Calculated properties

compound  system  method  remark  initial-state O 1s binding energy relative to the average for oxygen in the defect-free film [eV]  defect-induced initial-state shift in the O 1s binding energy of the same atom [eV]
InGaZnO4 in the amorphous state  O atom (bonded to 1 In and 3 Zn; 3.77 Å from the defect) at an O vacancy (charge 0; the missing O was bonded to 1 In and 3 Zn; nearest metals Zn at 1.6 Å, Zn at 1.8 Å, In at 1.9 Å, Zn at 2.5 Å and Ga at 3.3 Å)  DFT (r2SCAN)  not checked against measurements; a learned potential made the glass; with the core hole its sign may differ  0.21  0.11